Task: estimate the r2SCAN+rVV10 result for a top Mn atom (originally bonded to 5 Cl) carrying 1 CO on (10-14) MnCl$_2$ (surface unit cell of 1.58 nm²).
Answer: Bader partial charge on the manganese atom 1.43 e, combined Bader charge of the ligands 0.01 e, Δz of the Mn atom (positive outward) 0.17 Å, shortest bond distance from the Mn atom to the surface 2.44 Å and number of remaining Mn–surface bonds 5

Q: What does r2SCAN give for Mn incorporated on the Y sublattice in cubic Y$_2$O$_3$ (Ia$\bar{3}$) (substitutional site 8a, coordination number 6 with O ligands, mean bond length at the site 2.28 Å)?
A: The Bader charge on Mn for defect charge state q = +1 is 1.99 e, the Bader charge on Mn for defect charge state q = 0 is 1.79 e and the Bader charge on Mn for defect charge state q = -1 is 1.50 e.

Task: estimate the r2SCAN result for a $\mathrm{Mn_{Si}}$ center in N$_2$OSi$_2$ (Cmc2$_1$).
Answer: Bader charge on Mn for defect charge state q = +1 1.82 e, Bader charge on Mn for defect charge state q = 0 1.77 e, Bader charge on Mn for defect charge state q = -1 1.65 e and Bader charge on Mn for defect charge state q = -2 1.39 e

Task: estimate the r2SCAN result for a $\mathrm{Mn_{i}}$ center in 3C-CSi.
Answer: Bader charge on Mn for defect charge state q = +2 0.87 e and Bader charge on Mn for defect charge state q = +1 0.02 e